{"compound": "CuPt-ordered GaAlAs2 (11-20) surface", "system": "12.2 Å thin film", "method": "r²SCAN", "average nearest-neighbor distance [Å]": 2.437, "separation of the film's two opposite outermost atomic planes [Å]": 10.50, "shortest nearest-neighbor distance [Å]": 2.419}
{"compound": "PdNb2S6", "space_group": "C2/m", "system": "two-dimensional (2D) nanosheet, 2 layers thick", "method": "rev-vdW-DF2", "average nearest-neighbor distance [Å]": 2.413, "vertical height h between the lowest and highest atoms [Å]": 9.540, "mean interlayer spacing ⟨d⟩ [Å]": 5.866}
{"compound": "SnGeO4", "system": "(001) slab, approximately 8 Å in thickness, {101}-oriented in the parent tetragonal frame, tellurium in place of the outermost oxygen", "method": "PBEsol", "average nearest-neighbor distance [Å]": 2.131, "vertical height h between the lowest and highest atoms [Å]": 12.27, "distance from a substituted site to the nearest host atom in the film [Å]": 3.585}
{"compound": "rhombohedral Bi", "space_group": "R-3m", "system": "(0001) surface, 7.8 Å film", "method": "PBEsol", "average nearest-neighbor distance [Å]": 3.065, "separation of the film's two opposite outermost atomic planes [Å]": 5.561, "shortest nearest-neighbor distance [Å]": 3.065}
{"compound": "Ni2SbPS6", "space_group": "P31m", "system": "two-dimensional (2D) nanosheet, 2 layers thick", "method": "rev-vdW-DF2", "average nearest-neighbor distance [Å]": 2.224, "vertical height h between the lowest and highest atoms [Å]": 9.675, "mean interlayer spacing ⟨d⟩ [Å]": 6.268}
{"compound": "Cd2ZnTe3 (11-20) surface", "space_group": "P3m1", "system": "4.6 Å thin film", "method": "PBE", "average nearest-neighbor distance [Å]": 2.697, "separation of the film's two opposite outermost atomic planes [Å]": 2.949, "shortest nearest-neighbor distance [Å]": 2.597}
{"compound": "TiTaGe2Si2", "space_group": "C2", "system": "(100) surface, 10.6 Å film", "method": "PBEsol", "average nearest-neighbor distance [Å]": 2.558, "separation of the film's two opposite outermost atomic planes [Å]": 8.986, "shortest nearest-neighbor distance [Å]": 2.515}
{"compound": "Bi2Sb4Se2Te7", "space_group": "Cm", "system": "two-dimensional (2D) nanosheet, 1-layer", "method": "PBE+D3(BJ)", "average nearest-neighbor distance [Å]": 2.972, "vertical height h between the lowest and highest atoms [Å]": 7.501, "lattice parameter along the a axis [Å]": 4.222, "unit cell dimension b [Å]": 21.94}
{"compound": "MgAl2S4", "space_group": "R-3m", "system": "sheet, 2 layers", "method": "PBE+D3(BJ)", "average nearest-neighbor distance [Å]": 2.259, "vertical height h between the lowest and highest atoms [Å]": 21.15, "mean interlayer spacing ⟨d⟩ [Å]": 12.13}
{"compound": "CuInSSe (11-20) surface", "space_group": "P3m1", "system": "4.0 Å thin film", "method": "PBE", "average nearest-neighbor distance [Å]": 2.350, "separation of the film's two opposite outermost atomic planes [Å]": 2.707, "shortest nearest-neighbor distance [Å]": 2.289}
{"compound": "CuSn4 (110) surface", "space_group": "Ccce", "system": "11.1 Å thin film", "method": "PBEsol", "average nearest-neighbor distance [Å]": 2.656, "separation of the film's two opposite outermost atomic planes [Å]": 10.06, "shortest nearest-neighbor distance [Å]": 2.626}
{"compound": "TiMoGe2", "space_group": "P-6m2", "system": "(010) surface, 6.1 Å film", "method": "PBE", "average nearest-neighbor distance [Å]": 2.543, "separation of the film's two opposite outermost atomic planes [Å]": 4.529, "shortest nearest-neighbor distance [Å]": 2.475}